| Compound | Space group | Case | Method | Remark | Result | measured |
|---|---|---|---|---|---|---|
| NbMoSe4 | #8 | uniaxial strain ∥ [100]: -0.75% | rev-vdW-DF2 | - | density of states N(E) averaged over approximately EF ± 0.2 eV 0.615 states/eV per atom; elastic strain energy 0.270 meV/atom; uniaxial normal stress (compression negative) -0.439 GPa | - |
| hexagonal Ta5Si3 | P63/mcm | +1% biaxial strain in the (0001) plane | PW91 | - | density of states N(E) averaged over approximately EF ± 0.4 eV 0.655 states/eV per atom | - |
| double perovskite Ca2TiSiO6 | - | - | r²SCAN | - | E_f -3.3 eV atom⁻¹ | - |
| RbFeTe2 | #15 | (100) plane strained biaxially by -0.75% | GGA-PBE | - | distance from Rb to its farthest first-shell neighbor 3.955 Å; (100) out-of-plane strain 0.909 % | - |
| Pt4GeSi3 | #36 | +1% equibiaxial strain in (001), other strain components zero | PET-OMAD-S (machine-learned potential) | - | elastic strain energy 3.589 meV/atom; average in-plane normal stress (+ tensile, − compressive) 3.668 GPa | - |
| lithium cesium chromate | #216 | (111) plane strained biaxially by -3% | GGA-PBE | - | calculated direct gap Eg,dir 2.869 eV | - |
| ZrMoN2 | #166 | - | MACE-MPA-0 (machine-learned potential) | without LO-TO splitting | ω_max(Γ) 430 cm⁻¹ | - |
| VZnAs | #5 | - | GGA-PBEsol | - | density of states N(E) averaged over approximately EF ± 0.2 eV 0.789 states/eV per atom | - |
| Ti4NbN5 | #12 | (100) plane strained biaxially by +0.75% | GGA-PBE | - | density of states N(E) averaged over approximately EF ± 0.2 eV 0.441 states/eV per atom; elastic strain energy 1.539 meV/atom; average in-plane normal stress (+ tensile, − compressive) 3.989 GPa | - |
| Ni2AgCu | #225 | - | WC | doubtful | density of states N(E) averaged over approximately EF ± 0.2 eV 1.236 states/eV per atom; spin polarisation in the vicinity of the Fermi level -39.60 % | - |
| SrMnS3 | #186 | - | LDA | - | net magnetization 0.6 Bohr magnetons per atom | - |
| WSnS2Se2 | #156 | - | GGA-PBEsol | - | density of states N(E) averaged over approximately EF ± 0.2 eV 0.286 states/eV per atom | - |
| Sr3GaNbO7 | #107 | (001) plane strained biaxially by +2% | GGA-PBEsol | - | volume per atom 14 Å^3/atom | - |
| Co2CdZnO4 | #8 | - | PET-OMat-S (machine-learned potential) | not the ground state; without LO-TO splitting | ω_max(Γ) 510 cm⁻¹ | - |
| Rb2K3Cl5 | #12 | (010) plane strained biaxially by +2.4% | HSE06 | - | calculated direct gap Eg,dir 6.358 eV | - |
| GeSi3O8 | P3m1 | - | LDA | - | electron effective mass m* 0.59 m_0 | - |
| diamond (carbon) | - | (001) plane strained biaxially by +3% | CHGNet 0.3.0+D3(BJ) (machine-learned potential) | - | minimum optical phonon frequency ω_min at the Γ point (imaginary modes negative) 1060 cm⁻¹ | - |
| γ-copper monoiodide | #216 | - | LDA | - | B0 62 GPa | bulk modulus = 35.5 GPa |
| Sn5Ge3O8 | Cm | at 1 GPa | HSE06@PBE | - | calculated direct gap Eg,dir 2.387 eV | - |
| GeSiCSn | #156 | - | GGA-PBEsol | doubtful: it includes the strain energy of another functional's geometry | E_f 0.5 eV atom⁻¹ | - |
| Rb3TiF7 | #127 | uniaxial ε_[100] = -1.5%, ε⊥ = 0 | GGA-PBE | - | elastic strain energy 0.817 meV/atom; uniaxial normal stress (compression negative) -0.458 GPa | - |
| rock salt lanthanum monoselenide | - | - | r²SCAN | - | E_f -2.3 eV atom⁻¹ | formation enthalpy = -398.5 kJ/mol (298 K) |
| Al4P2AsSb | #25 | - | PBE+D3 | - | electron effective mass m* 0.27 m_0 | - |
| Os | P63/mmc | - | GGA-PBEsol | without LO-TO splitting | ω_max(Γ) 222 cm⁻¹ | - |